{"compound": "KCr(SO4)2", "space_group": "P-3", "method": "r2SCAN+U fit to orders, mean field", "MFA Curie temperature from a fit to different magnetic orderings [K]": 9}